Simulation summary

compound	space group	measured	method	remark	heat of formation [eV atom⁻¹]
Cu15In4	P4/mmm	-	DFT (PBEsol)	-	0.08
BrI2Pt	C2/c	-	mBEEF	doubtful: it includes the strain energy of another functional's geometry	-0.30
ZnSn4	Ccce	-	SG4	doubtful: it includes the strain energy of another functional's geometry	-0.03
Al2CoNi2	R-3m	-	MACE-MPA-0 (machine-learned potential)	-	-0.25
Bi3O12Ra2Sb	C2	-	DFT (PBEsol)	doubtful: the cell isn't fully relaxed	-1.57
Al2Se3	Cmc21	Al2Se3 (phase not stated): formation enthalpy = -135 kcal/mol (298 K)	rVV10	-	-0.81
YNiCuZn	R3m	-	PET-OMat-S (machine-learned potential)	-	-0.33
Rb2PdH2	I4/mmm	-	DFT-LDA	doubtful: it includes the strain energy of another functional's geometry	-0.28